Computed values

formula  symmetry  case  functional  remark  ω_max(Γ) [cm^-1]
Sn5S4Te  R-3m  in the Pb5S4Te lattice  DFT-r2SCAN  without LO-TO splitting  202
Ag2Ge4Sb5As  Cm  -  SevenNet-0 (machine-learned potential)  without LO-TO splitting  210
TaAgPtZn  I-4m2  in the TaRhPtZn lattice  DFT-PBEsol  without LO-TO splitting  213
PbCdSn2Se4  P2/m  -  GAM  without LO-TO splitting  138